{"formula": "Na5AgAs2", "sg": "P63/mmc", "xc": "r2SCAN+rVV10 shifted to the HSE06 gap", "refractive index perpendicular to the c axis at 589 nm": 2.77, "refractive index along the c axis at 589 nm": 4.73}
{"formula": "PaCsOSe2", "sg": "No. 11", "xc": "r2SCAN+rVV10 shifted to the HSE06 gap", "principal refractive index at 589 nm (19° from a)": 2.11, "n(589 nm) at 35° from c": 2.29, "b-axis refractive index at 589 nm": 2.50}
{"formula": "K3Rb4O2I3", "sg": "No. 71", "xc": "r2SCAN+rVV10 shifted to the HSE06 gap", "index of refraction along a at a wavelength of 589 nm": 1.76, "b-axis refractive index at 589 nm": 1.81, "refractive index along the c axis at 589 nm": 1.79}
{"formula": "Pu2NaRbBr8", "sg": "No. 10", "xc": "r2SCAN+rVV10 shifted to the HSE06 gap", "principal refractive index at 589 nm (35° from a)": 1.69, "b-axis refractive index at 589 nm": 1.76, "n(589 nm) at 38° from c": 1.78}